Calculated properties

Si dangling bond (backed by three O) with added O near the interface of SiO2 on Si0.75Ge0.25(001) strained to Si, in the amorphous SiO2, 3.6 Å away from interface 2; HISS (remark: one site in one model; the site was built around H, so may be tight; a lower structure may be missing; the passivant also bonds to other atoms; not checked against measurements); O binding energy at fixed charge state q = -1 (free-atom reference, positive = bound): 7.21 eV; energy released on binding a free O atom when E_F lies at the top of the Si0.75Ge0.25 valence band: 5.21 eV; O binding energy relative to the gas-phase atom (positive when bound, E_F midway between the VBM and CBM of Si0.75Ge0.25): 5.81 eV; O removal energy referenced to the free atom at E_F = E_v + E_g of Si0.75Ge0.25 (positive if bound): 6.39 eV
an N vacancy with added O near the interface of Si3N4 on Si(001), 0.3 Å into the amorphous Si3N4 from interface 1; DFT-HSE06 (remark: one site in one model; the defect moves or rebonds away from this site; includes a wider rearrangement of the stack; its depth differs with its charge; not checked against measurements); binding energy relative to an isolated O atom with the Fermi level at Si midgap (positive = bound): 9.92 eV; energy gained on binding a free oxygen atom when the Fermi level lies at the conduction band minimum of silicon: 8.80 eV
an N vacancy with added O near the interface of Si2N2O on Si(001), 0.2 Å into the Si from interface 1; DFT-r2SCAN (remark: one site in one model; includes a wider rearrangement of the stack; not checked against measurements); O binding energy at fixed charge state q = -1 (free-atom reference, positive = bound): 7.72 eV
Ga DB (N_3 back-bonds) with added O near the Al2O3/Al0.25Ga0.75N(0001) interface, 0.8 Å from the Al2O3/Ga-face Al0.25Ga0.75N(0001) interface (interface 1), on the Al0.25Ga0.75N side; DFT-r2SCAN (remark: one site in one model; the site was built around H, so may be tight; a lower structure may be missing; the passivant also bonds to other atoms; not checked against measurements); O binding energy at fixed charge state q = +1 (free-atom reference, positive = bound): 2.22 eV; O binding energy at fixed charge state q = 0 (free-atom reference, positive = bound): 4.44 eV; O binding energy at fixed charge state q = -1 (free-atom reference, positive = bound): 6.73 eV; energy released on binding a free O atom when E_F lies at the top of the Al0.25Ga0.75N valence band: 2.22 eV; O binding energy relative to the gas-phase atom (positive when bound, E_F midway between the VBM and CBM of Al0.25Ga0.75N): 4.50 eV; O removal energy referenced to the free atom at E_F = E_v + E_g of Al0.25Ga0.75N (positive if bound): 6.73 eV
N vacancy with extra O near the Si3N4/SiO2 interface, in the amorphous Si3N4, 0.7 Å away from interface 1; DFT-HSE06 (remark: one site in one model; not checked against measurements); O binding energy at fixed charge state q = 0 (free-atom reference, positive = bound): 7.79 eV; O binding energy at fixed charge state q = -1 (free-atom reference, positive = bound): 7.44 eV; binding energy with respect to atomic O (positive = exothermic binding) at E_F = E_C of amorphous Si3N4: 7.44 eV